Relaxed structures from a DFT study of a Ga vacancy near the interface of Al2SiO5 on GaN(0001)

They can include metastable forms and reference structures, such as a clean host or a free molecule. Learned potentials proposed many of the starting structures, and made any amorphous part.

A periodic cell (Al30Ga74H4N75O76Si15, charge +1), relaxed in r2SCAN:
274
Lattice="11.4785 0 0 -0.4415 11.47 0 0.5053 -0.5656 23.5528" pbc="T T T"
N 3.592 0.937 0.032
N 4.99 6.302 -0.001
N 1.002 10.148 0.045
N 0.475 1.68 0.064
N 2.708 3.981 0.096
N 8.072 5.579 0.103
N 10.287 7.862 0.076
N 7.244 8.623 0.055
N 9.388 10.888 0.084
Ga 8.465 0.746 0.491
Ga 5.389 1.512 0.493
Ga 10.692 3.02 0.649
Ga 7.575 3.756 0.56
Ga 4.52 4.538 0.597
Ga 1.425 5.31 0.637
Ga 9.877 6.019 0.624
Ga 3.65 7.544 0.554
Ga 5.859 9.852 0.561
Ga 2.825 10.567 0.589
Ga 2.252 2.209 0.689
Ga 6.703 6.857 0.666
Ga 0.593 8.344 0.66
Ga 8.94 9.098 0.726
Ga -0.321 11.395 0.715
N 8.479 0.711 2.476
N 5.399 1.461 2.478
N 7.598 3.768 2.528
N 5.856 9.903 2.543
N 2.302 2.204 2.617
N 10.696 2.994 2.598
N 4.525 4.523 2.57
N 1.434 5.306 2.592
N 9.823 6.052 2.583
N 6.737 6.865 2.649
N 3.631 7.566 2.553
N 0.566 8.342 2.597
N 2.767 10.624 2.558
N -0.332 11.392 2.635
N 8.951 9.124 2.655
Ga 6.724 0.218 3.156
Ga 3.65 0.933 3.188
Ga 0.536 1.716 3.244
Ga 8.913 2.494 3.169
Ga 5.837 3.243 3.161
Ga 2.763 4.011 3.196
Ga 11.146 4.782 3.215
Ga 8.037 5.555 3.243
Ga 4.974 6.307 3.241
Ga 1.893 7.071 3.236
Ga 10.277 7.823 3.224
Ga 7.167 8.643 3.249
Ga 4.087 9.344 3.169
Ga 1.013 10.124 3.229
Ga 9.362 10.93 3.211
N 6.734 0.19 5.123
N 8.931 2.459 5.13
N 5.831 3.212 5.129
N 4.133 9.339 5.143
N 3.634 0.919 5.153
N 0.537 1.693 5.196
N 2.742 3.974 5.161
N 11.159 4.768 5.167
N 8.1 5.462 5.161
N 4.88 6.258 5.167
N 1.851 7.079 5.19
N 10.214 7.85 5.179
N 1.008 10.119 5.184
N 9.373 10.9 5.161
Ga 7.59 3.736 5.742
Ga 8.817 9.114 5.705
Ga 5.945 9.82 5.688
Ga 11.585 -0.095 5.813
Ga 8.493 0.699 5.771
Ga 5.39 1.442 5.764
Ga 2.311 2.198 5.798
Ga 10.689 2.984 5.771
Ga 4.519 4.499 5.758
Ga 1.445 5.272 5.78
Ga 9.803 6.037 5.753
Ga 3.655 7.561 5.78
Ga 0.528 8.352 5.811
Ga 2.787 10.606 5.805
N 6.702 6.849 6.268
N 6.665 6.67 7.456
N 8.494 0.667 7.732
N 5.37 1.444 7.721
N 10.691 2.967 7.734
N 7.586 3.693 7.717
N 4.489 4.471 7.73
N 1.44 5.265 7.74
N 9.841 6.033 7.714
N 3.63 7.558 7.743
N 8.91 9.076 7.695
N 5.828 9.843 7.682
N 11.566 -0.111 7.786
N 2.297 2.178 7.779
N 0.548 8.355 7.774
N 2.751 10.596 7.778
Ga 6.708 0.2 8.318
Ga 8.171 5.388 8.318
Ga 10.263 7.819 8.348
Ga 3.631 0.902 8.41
Ga 0.515 1.682 8.389
Ga 8.944 2.437 8.372
Ga 5.809 3.218 8.371
Ga 2.723 3.965 8.393
Ga 11.17 4.738 8.353
Ga 4.743 6.201 8.447
Ga 1.851 7.053 8.383
Ga 7.193 8.763 8.407
Ga 4.064 9.318 8.412
Ga 9.361 10.869 8.405
Ga 0.99 10.129 8.467
N 6.7 0.203 10.244
N 8.053 5.538 10.203
N 8.937 2.473 10.332
N 5.802 3.247 10.313
N 11.154 4.743 10.304
N 1.881 7.04 10.316
N 10.288 7.809 10.288
N 7.121 8.54 10.276
N 3.628 0.896 10.383
N 0.488 1.678 10.354
N 2.728 3.99 10.363
N 4.922 6.239 10.351
N 4.06 9.282 10.366
N 9.296 10.832 10.392
N 0.97 10.159 10.483
Ga 5.393 1.442 10.941
Ga 2.273 2.186 10.89
Ga 7.583 3.768 10.857
Ga 9.829 6.034 10.852
Ga 6.699 6.754 10.88
Ga 0.57 8.313 10.941
Ga 5.812 9.877 10.901
Ga 8.425 0.693 10.964
Ga 10.689 2.992 10.984
Ga 1.419 5.286 10.971
Ga 8.906 9.004 11.011
Ga 11.477 -0.076 11.052
Ga 4.483 4.473 11.065
Ga 3.611 7.521 11.12
Ga 2.801 10.576 11.124
H 8.922 8.603 12.479
O 6.046 10.344 12.59
O 2.223 2.082 12.746
O 7.56 3.827 12.697
O 9.778 5.668 12.686
O 6.832 6.404 12.657
O 0.95 8.164 12.74
O 8.34 1.075 12.826
O 5.451 1.802 12.793
O 11.077 0.363 12.898
O 11.088 3.147 12.882
O 4.153 4.145 12.92
O 1.171 5.438 12.866
O 3.561 7.046 12.881
O 3.319 10.376 12.878
Al 7.105 2.252 13.415
Al 0.607 1.769 13.52
Al 11.119 4.822 13.501
Al 8.183 5.425 13.511
Al 3.857 2.217 13.608
Al 2.153 6.626 13.804
Al 9.498 0.176 13.891
O 8.141 10.08 14.015
Si 6.453 10.073 14.093
Si 0.546 8.803 14.173
Al 6.338 7.038 14.275
O 10.483 8.86 14.446
O 1.328 10.188 14.423
Si 2.875 10.76 14.372
Si 4.28 4.741 14.458
O 3.457 0.858 14.615
O 8.112 7.026 14.606
O 5.921 8.646 14.6
O 5.572 5.576 14.827
O 8.788 4.467 14.857
Al 8.833 8.62 14.861
O 6.469 -0.28 15.144
O 7.111 2.412 15.081
O 4.084 3.229 15.138
O 2.96 5.504 15.106
O 1.157 7.529 15.073
O 0.788 1.731 15.191
O 11.202 5.246 15.271
O 9.722 0.761 15.463
O 3.554 10.259 15.837
Si 9.769 4.754 16.036
Al 0.101 6.756 16.441
O 8.625 9.231 16.424
Al 5.62 -0.368 16.648
Al 1.073 0.837 16.58
Si 6.681 2.449 16.581
O 5.315 1.529 16.84
Al 3.638 2.415 16.779
O 10.112 3.369 16.86
O 0.766 10.588 16.867
Al 9.5 1.37 17.015
O 1.783 3.518 16.988
Al 2.787 5.058 16.989
O 9.69 6.117 16.951
O 6.619 3.906 17.218
O 2.702 0.984 17.296
O 1.466 6.194 17.428
O 11.155 8.164 17.384
Al 2.662 10.639 17.387
O 7.784 1.617 17.528
Al 0.241 3.251 17.718
O 3.894 6.621 17.696
O 6.711 6.797 17.723
O 4.025 3.905 17.754
Si 8.148 9.712 17.836
O 6.536 10.145 17.751
O 11.316 1.398 17.887
Si 0.391 9.434 17.965
O 9.374 -0.271 18.23
Al 8.429 6.747 18.232
O 2.024 9.064 18.191
O 4.215 10.814 18.208
Si 5.326 6.915 18.525
Al 2.418 7.339 18.458
Al 5.582 4.103 18.601
O 8.441 8.457 18.831
O 11.316 4.123 19.164
Al 5.447 10.079 19.218
O 11.246 10.2 19.207
Al 10.754 0.155 19.262
O 8.823 5.324 19.275
O 4.972 8.32 19.278
Al 7.543 1.737 19.39
O 9.165 2.557 19.455
O 6.207 2.831 19.64
O 5.396 5.605 19.556
Si 9.76 4.105 19.67
O 7.099 0.084 19.958
O 2.079 6.972 20.062
O 10.686 0.911 20.91
O 5.355 10.037 21.086
O 1.75 -0.361 21.303
O 7.665 1.974 21.349
O 1.422 2.581 21.314
O 10.123 3.829 21.298
O 2.335 4.738 21.319
O 9.393 7.31 21.309
O 4.617 2.618 21.421
O 6.362 7.512 21.353
O 2.937 9.052 21.372
O 8.05 9.869 21.35
Al 9.438 2.156 21.541
Si 6.246 2.943 21.521
O 6.706 4.487 21.508
Al 5.685 5.888 21.518
O 0.289 6.037 21.481
Si 2.433 6.365 21.506
O 4.066 6.687 21.517
Al 4.618 8.447 21.535
O 0.236 8.66 21.459
Si 6.761 10.816 21.478
Al 0.466 4.246 21.58
Al 7.939 8.151 21.7
Al 0.837 1.003 21.76
Al 3.058 3.217 21.799
Si 1.526 9.602 21.819
Si 10.879 7.327 21.867
H 4.046 0.372 22.564
H 8.524 5.038 22.636
H 9.899 10.238 22.618
N 7.184 -0.327 23.257
N 9.471 1.955 23.437
N 6.321 2.709 23.427
N 2.326 6.536 23.383
N 11.697 4.186 23.524
N 4.64 8.75 23.508

A periodic cell (Al30Ga74H4N75O76Si15, charge +1), relaxed in r2SCAN:
274
Lattice="11.4785 0 0 -0.4415 11.47 0 0.5053 -0.5656 23.5528" pbc="T T T"
N 3.599 0.917 0.033
N 4.993 6.281 -0.002
N 1.004 10.127 0.044
N 0.482 1.653 0.06
N 2.713 3.96 0.092
N 8.086 5.544 0.092
N 10.291 7.837 0.075
N 7.244 8.587 0.065
N 9.39 10.857 0.084
Ga 8.467 0.711 0.495
Ga 5.395 1.488 0.498
Ga 7.585 3.724 0.546
Ga 10.701 2.993 0.641
Ga 4.523 4.518 0.595
Ga 1.434 5.291 0.629
Ga 9.889 5.993 0.607
Ga 3.656 7.527 0.554
Ga 5.859 9.819 0.58
Ga 2.827 10.549 0.592
Ga 2.257 2.187 0.687
Ga 6.714 6.811 0.663
Ga 0.597 8.323 0.659
Ga 8.941 9.069 0.739
Ga -0.323 11.369 0.715
N 8.48 0.671 2.481
N 5.409 1.441 2.484
N 7.619 3.723 2.527
N 5.86 9.859 2.548
N 2.306 2.19 2.615
N 10.707 2.966 2.589
N 4.53 4.505 2.569
N 1.447 5.29 2.585
N 9.846 6.02 2.582
N 6.767 6.771 2.646
N 3.643 7.552 2.554
N 0.572 8.322 2.596
N 2.764 10.615 2.559
N -0.339 11.368 2.635
N 8.947 9.082 2.656
Ga 6.723 0.173 3.166
Ga 3.655 0.921 3.191
Ga 0.545 1.688 3.239
Ga 8.933 2.442 3.16
Ga 5.843 3.227 3.156
Ga 2.771 3.995 3.193
Ga 11.172 4.747 3.201
Ga 8.086 5.487 3.214
Ga 4.983 6.29 3.24
Ga 1.904 7.057 3.233
Ga 10.281 7.808 3.224
Ga 4.086 9.337 3.178
Ga 1.011 10.108 3.231
Ga 9.356 10.881 3.223
Ga 7.159 8.56 3.273
N 6.713 0.205 5.133
N 8.942 2.454 5.122
N 5.878 3.278 5.124
N 4.055 9.369 5.149
N 3.644 0.945 5.158
N 0.552 1.686 5.191
N 2.752 3.986 5.16
N 11.158 4.743 5.152
N 4.885 6.296 5.168
N 1.856 7.071 5.184
N 10.228 7.785 5.178
N 7.153 8.671 5.191
N 0.978 10.111 5.186
N 9.371 10.89 5.175
Ga 7.673 3.831 5.666
Ga 9.743 5.963 5.686
Ga 11.573 -0.092 5.817
Ga 8.478 0.686 5.775
Ga 5.408 1.489 5.762
Ga 2.318 2.212 5.799
Ga 10.703 2.963 5.765
Ga 4.526 4.536 5.756
Ga 1.442 5.278 5.777
Ga 3.645 7.586 5.782
Ga 0.531 8.327 5.81
Ga 8.905 9.088 5.773
Ga 5.813 9.877 5.768
Ga 2.746 10.631 5.81
N 6.74 6.767 6.263
N 6.622 6.876 7.461
N 8.482 0.695 7.736
N 5.367 1.492 7.719
N 10.688 2.983 7.725
N 7.589 3.76 7.659
N 4.487 4.521 7.726
N 1.428 5.287 7.735
N 9.81 6.048 7.662
N 3.612 7.596 7.746
N 8.923 9.109 7.744
N 5.787 9.904 7.741
N 11.558 -0.085 7.791
N 2.293 2.21 7.778
N 0.54 8.371 7.772
N 2.729 10.632 7.784
Ga 6.695 0.241 8.338
Ga 8.934 2.47 8.35
Ga 5.811 3.266 8.349
Ga 11.157 4.758 8.334
Ga 8.171 5.42 8.338
Ga 10.257 7.834 8.346
Ga 3.627 0.936 8.409
Ga 0.514 1.703 8.391
Ga 2.722 3.996 8.391
Ga 4.737 6.253 8.448
Ga 1.841 7.076 8.384
Ga 7.168 8.773 8.377
Ga 4.038 9.356 8.436
Ga 9.353 10.897 8.422
Ga 0.975 10.151 8.47
N 8.045 5.571 10.209
N 6.694 0.242 10.259
N 8.926 2.509 10.315
N 5.8 3.283 10.297
N 11.143 4.77 10.287
N 1.875 7.064 10.316
N 10.285 7.824 10.285
N 7.112 8.574 10.265
N 3.623 0.926 10.382
N 0.484 1.704 10.354
N 2.723 4.018 10.36
N 4.916 6.274 10.352
N 4.046 9.311 10.383
N 9.289 10.865 10.403
N 0.961 10.183 10.487
Ga 5.386 1.48 10.937
Ga 2.269 2.214 10.89
Ga 7.574 3.796 10.858
Ga 9.826 6.06 10.859
Ga 6.69 6.798 10.884
Ga 0.563 8.337 10.943
Ga 5.808 9.907 10.897
Ga 8.421 0.726 10.965
Ga 10.682 3.017 10.974
Ga 1.411 5.311 10.965
Ga 8.893 9.028 10.999
Ga 11.471 -0.052 11.056
Ga 4.479 4.506 11.06
Ga 3.601 7.551 11.128
Ga 2.792 10.607 11.13
H 8.927 8.618 12.466
O 6.036 10.361 12.593
O 2.221 2.101 12.747
O 7.555 3.847 12.697
O 9.774 5.682 12.686
O 6.828 6.422 12.656
O 0.95 8.186 12.74
O 8.343 1.101 12.827
O 5.448 1.828 12.791
O 11.076 0.382 12.902
O 11.085 3.165 12.874
O 4.151 4.167 12.914
O 1.164 5.456 12.861
O 3.557 7.065 12.886
O 3.313 10.413 12.883
Al 7.103 2.271 13.415
Al 0.603 1.787 13.521
Al 11.115 4.836 13.5
Al 8.179 5.442 13.513
Al 3.854 2.234 13.608
Al 2.15 6.638 13.805
Al 9.496 0.191 13.89
O 8.139 10.096 14.008
Si 6.451 10.089 14.092
Si 0.545 8.819 14.174
Al 6.336 7.054 14.274
O 10.482 8.877 14.443
O 1.327 10.204 14.43
Si 2.871 10.782 14.38
Si 4.281 4.757 14.455
O 3.452 0.881 14.628
O 8.111 7.039 14.605
O 5.922 8.661 14.602
O 5.573 5.592 14.827
O 8.791 4.477 14.854
Al 8.832 8.635 14.854
O 6.471 -0.269 15.15
O 7.111 2.422 15.082
O 4.088 3.245 15.135
O 2.958 5.514 15.104
O 1.152 7.541 15.071
O 0.785 1.738 15.191
O 11.203 5.252 15.27
O 9.721 0.769 15.464
O 3.554 10.273 15.84
Si 9.771 4.757 16.036
Al 0.102 6.76 16.44
O 8.622 9.243 16.417
Al 1.072 0.836 16.576
Si 6.681 2.448 16.582
Al 5.621 -0.366 16.653
O 5.312 1.53 16.838
Al 3.636 2.414 16.769
O 10.113 3.374 16.862
O 0.768 10.588 16.872
Al 9.498 1.367 17.02
O 1.782 3.522 16.982
Al 2.789 5.058 16.989
O 9.692 6.119 16.953
O 6.621 3.903 17.223
O 2.699 0.987 17.299
O 1.468 6.196 17.425
O 11.154 8.166 17.383
Al 2.662 10.643 17.393
O 7.779 1.608 17.526
Al 0.244 3.249 17.715
O 3.896 6.613 17.697
O 6.714 6.789 17.728
O 4.024 3.899 17.754
Si 8.148 9.708 17.834
O 6.535 10.14 17.755
O 11.316 1.396 17.884
Si 0.393 9.432 17.967
O 9.374 -0.273 18.23
Al 8.433 6.739 18.235
O 2.026 9.062 18.194
O 4.216 10.813 18.213
Si 5.328 6.904 18.527
Al 2.422 7.336 18.46
Al 5.58 4.091 18.603
O 8.447 8.451 18.823
O 11.323 4.107 19.174
Al 5.446 10.068 19.221
O 11.246 10.196 19.209
Al 10.756 0.152 19.258
O 8.829 5.309 19.274
O 4.97 8.309 19.277
Al 7.547 1.721 19.39
O 9.171 2.539 19.445
O 6.21 2.816 19.64
O 5.397 5.592 19.556
Si 9.762 4.087 19.669
O 7.106 0.069 19.968
O 2.08 6.953 20.06
O 10.692 0.897 20.909
O 5.354 10.022 21.088
O 1.756 -0.383 21.3
O 7.673 1.967 21.348
O 1.429 2.559 21.309
O 10.123 3.807 21.298
O 2.34 4.719 21.315
O 9.393 7.289 21.311
O 4.623 2.598 21.422
O 6.363 7.495 21.353
O 2.937 9.028 21.37
O 8.049 9.843 21.358
Al 9.445 2.133 21.543
Si 6.251 2.927 21.518
O 6.708 4.471 21.509
Al 5.687 5.872 21.517
O 0.289 6.015 21.478
Si 2.437 6.347 21.503
O 4.068 6.669 21.516
Al 4.62 8.431 21.539
O 0.237 8.639 21.459
Si 6.763 10.791 21.485
Al 0.471 4.224 21.566
Al 7.939 8.127 21.714
Al 0.845 0.981 21.756
Al 3.064 3.197 21.796
Si 1.528 9.581 21.819
Si 10.88 7.306 21.866
H 4.056 0.352 22.564
H 8.542 5.002 22.625
H 9.899 10.206 22.618
N 7.187 -0.352 23.262
N 9.478 1.922 23.438
N 6.326 2.687 23.431
N 2.33 6.515 23.381
N 11.706 4.16 23.517
N 4.641 8.731 23.506

A periodic cell (Al30Ga74H4N75O76Si15, charge +1), relaxed in r2SCAN:
274
Lattice="11.4785 0 0 -0.4415 11.47 0 0.5053 -0.5656 23.5528" pbc="T T T"
N 3.593 0.955 0.037
N 11.19 4.778 -0.002
N 5.002 6.321 0.018
N 7.253 8.652 0.05
N 0.477 1.702 0.071
N 2.715 4.005 0.119
N 8.071 5.605 0.125
N 10.291 7.878 0.098
N 1.007 10.165 0.055
N 9.392 10.914 0.087
Ga 8.466 0.773 0.489
Ga 5.39 1.529 0.494
Ga 7.576 3.783 0.576
Ga 4.527 4.563 0.618
Ga 3.661 7.56 0.562
Ga 5.868 9.876 0.564
Ga 2.831 10.583 0.593
Ga 2.254 2.227 0.7
Ga 10.691 3.038 0.658
Ga 1.427 5.331 0.656
Ga 9.871 6.04 0.651
Ga 6.71 6.901 0.666
Ga 0.602 8.361 0.673
Ga 8.942 9.126 0.735
Ga -0.315 11.415 0.719
N 8.482 0.747 2.475
N 5.395 1.481 2.477
N 5.866 9.932 2.538
N 0.123 -0.055 2.638
N 2.308 2.227 2.627
N 10.695 3.016 2.608
N 7.591 3.814 2.568
N 4.532 4.562 2.615
N 1.423 5.323 2.613
N 9.788 6.069 2.633
N 3.661 7.565 2.594
N 0.58 8.349 2.612
N 2.774 10.634 2.561
N 6.75 6.937 2.657
N 8.965 9.157 2.658
Ga 6.727 0.244 3.155
Ga 3.65 0.944 3.195
Ga 8.912 2.524 3.179
Ga 5.829 3.246 3.179
Ga 2.759 4.032 3.21
Ga 11.131 4.802 3.234
Ga 5.029 6.333 3.241
Ga 10.281 7.852 3.232
Ga 4.105 9.365 3.17
Ga 1.019 10.139 3.236
Ga 9.373 10.966 3.21
Ga 0.54 1.738 3.254
Ga 7.988 5.607 3.25
Ga 1.91 7.082 3.252
Ga 7.187 8.714 3.325
N 6.743 0.211 5.112
N 8.908 2.528 5.137
N 5.806 3.177 5.133
N 4.157 9.332 5.133
N 3.623 0.915 5.154
N 0.537 1.725 5.201
N 2.748 4.015 5.171
N 11.075 4.814 5.183
N 1.94 7.064 5.2
N 10.224 7.861 5.176
N 1.009 10.118 5.184
N 9.385 10.952 5.152
N 7.753 5.625 5.312
N 5.246 6.235 5.312
Ga 8.853 9.164 5.71
Ga 5.965 9.842 5.683
Ga 11.596 -0.077 5.829
Ga 8.492 0.732 5.782
Ga 5.379 1.411 5.785
Ga 2.315 2.209 5.818
Ga 10.677 3.002 5.799
Ga 7.524 3.709 5.808
Ga 4.532 4.449 5.816
Ga 1.414 5.285 5.806
Ga 9.73 6.1 5.806
N 6.649 6.606 5.841
Ga 3.747 7.569 5.821
Ga 0.567 8.344 5.825
Ga 2.789 10.596 5.815
N 6.667 6.642 7.41
N 5.839 9.813 7.648
N 8.493 0.658 7.726
N 5.369 1.403 7.726
N 10.683 2.953 7.742
N 7.575 3.657 7.739
N 4.476 4.429 7.746
N 1.419 5.247 7.744
N 9.804 6.015 7.723
N 3.65 7.522 7.74
N 8.903 9.059 7.667
N 11.558 -0.129 7.788
N 2.291 2.163 7.783
N 0.557 8.329 7.77
N 2.748 10.573 7.773
Ga 7.134 8.497 8.211
Ga 6.719 0.143 8.314
Ga 8.033 5.456 8.252
Ga 4.914 6.199 8.349
Ga 10.256 7.807 8.339
Ga 3.627 0.88 8.417
Ga 0.506 1.665 8.398
Ga 8.932 2.428 8.389
Ga 5.8 3.176 8.391
Ga 2.718 3.96 8.408
Ga 11.137 4.734 8.361
Ga 1.877 7.028 8.384
Ga 4.079 9.294 8.396
Ga 9.333 10.831 8.398
Ga 0.986 10.109 8.47
N 6.698 0.173 10.237
N 8.04 5.512 10.176
N 7.113 8.484 10.155
N 8.932 2.45 10.34
N 5.796 3.212 10.322
N 11.145 4.725 10.303
N 4.931 6.21 10.303
N 1.88 7.019 10.309
N 10.287 7.788 10.276
N 4.06 9.259 10.345
N 3.623 0.873 10.383
N 0.482 1.657 10.357
N 2.717 3.969 10.367
N 9.289 10.81 10.379
N 0.969 10.137 10.481
Ga 7.579 3.757 10.844
Ga 9.803 6.011 10.826
Ga 5.844 9.818 10.831
Ga 5.392 1.407 10.944
Ga 2.269 2.164 10.892
Ga 6.697 6.735 10.859
Ga 0.567 8.289 10.934
Ga 8.86 8.968 10.945
Ga 11.466 -0.102 11.045
Ga 8.419 0.666 10.957
Ga 10.682 2.974 10.986
Ga 4.482 4.464 11.04
Ga 1.411 5.269 10.966
Ga 3.63 7.481 11.079
Ga 2.81 10.546 11.117
H 8.827 8.59 12.424
O 6.067 10.229 12.545
O 6.824 6.392 12.644
O 2.216 2.063 12.748
O 7.555 3.809 12.691
O 9.768 5.654 12.67
O 0.968 8.15 12.737
O 8.323 1.046 12.822
O 5.447 1.773 12.798
O 11.068 0.348 12.894
O 11.082 3.136 12.882
O 4.151 4.126 12.907
O 1.163 5.428 12.86
O 3.567 7.02 12.853
O 3.327 10.386 12.877
Al 7.1 2.235 13.41
Al 0.597 1.755 13.518
Al 11.109 4.815 13.489
Al 8.174 5.412 13.494
Al 3.853 2.208 13.602
Al 2.15 6.63 13.775
Al 9.488 0.156 13.882
O 8.135 10.064 14.023
Si 6.445 10.04 14.066
Si 0.547 8.795 14.163
Al 6.333 7.027 14.257
Si 4.276 4.736 14.439
O 10.48 8.843 14.421
O 1.325 10.182 14.416
Si 2.871 10.76 14.367
O 3.447 0.858 14.628
O 8.108 7.013 14.595
O 5.92 8.628 14.627
O 5.569 5.565 14.818
O 8.783 4.463 14.851
Al 8.831 8.604 14.851
O 6.442 -0.291 15.093
O 7.125 2.401 15.08
O 4.084 3.225 15.131
O 2.957 5.5 15.092
O 1.159 7.526 15.067
O 0.773 1.723 15.191
O 11.196 5.246 15.265
O 9.71 0.747 15.453
O 3.55 10.253 15.833
Si 9.763 4.755 16.028
Al 0.106 6.756 16.43
O 8.647 9.2 16.428
Al 5.621 -0.38 16.617
Al 1.082 0.842 16.581
Si 6.692 2.448 16.577
O 5.329 1.521 16.833
Al 3.652 2.406 16.763
O 10.104 3.369 16.858
O 9.687 6.117 16.949
O 0.769 10.591 16.87
Al 9.507 1.369 16.999
O 1.775 3.517 16.979
Al 2.783 5.05 16.966
O 6.62 3.903 17.22
O 2.71 0.986 17.3
O 1.47 6.19 17.421
O 11.166 8.159 17.389
Al 2.667 10.638 17.383
O 7.799 1.631 17.537
Al 11.713 3.257 17.709
O 4.024 3.902 17.744
O 3.899 6.629 17.698
O 6.712 6.796 17.73
O 6.547 10.149 17.734
Si 8.158 9.708 17.827
O 11.314 1.403 17.888
Si 0.397 9.435 17.965
O 9.383 -0.275 18.222
Al 8.433 6.755 18.224
O 2.03 9.065 18.193
O 4.226 10.81 18.194
Si 5.327 6.921 18.526
Al 2.416 7.336 18.451
Al 5.576 4.11 18.595
O 8.438 8.462 18.841
O 11.314 4.132 19.157
Al 5.46 10.086 19.205
O 11.255 10.203 19.211
Al 10.758 0.157 19.259
O 8.828 5.344 19.287
O 4.984 8.327 19.288
Al 7.541 1.753 19.388
O 9.157 2.579 19.495
O 5.392 5.609 19.562
O 6.205 2.848 19.652
Si 9.767 4.128 19.677
O 7.105 0.097 19.951
O 2.091 6.979 20.062
O 10.689 0.925 20.91
O 5.361 10.052 21.083
O 1.754 -0.344 21.317
O 1.424 2.603 21.337
O 10.138 3.857 21.309
O 2.34 4.755 21.343
O 9.403 7.318 21.326
O 7.654 1.978 21.368
O 4.62 2.632 21.444
O 6.369 7.523 21.361
O 2.938 9.06 21.384
O 8.056 9.89 21.351
Al 9.435 2.18 21.531
Si 6.249 2.959 21.527
O 6.712 4.501 21.524
Al 5.69 5.901 21.511
O 0.312 6.061 21.505
Si 2.434 6.384 21.513
O 4.07 6.701 21.533
Al 4.625 8.461 21.532
O 0.238 8.677 21.477
Si 6.765 10.835 21.474
Al 0.472 4.266 21.605
Al 7.947 8.171 21.693
Al 0.836 1.02 21.764
Al 3.064 3.235 21.819
Si 1.53 9.619 21.828
Si 10.886 7.343 21.887
H 4.042 0.389 22.569
H 9.902 10.262 22.621
H 8.529 5.062 22.657
N 7.186 -0.307 23.256
N 9.469 1.986 23.442
N 2.336 6.553 23.404
N 6.324 2.732 23.452
N 4.647 8.764 23.517
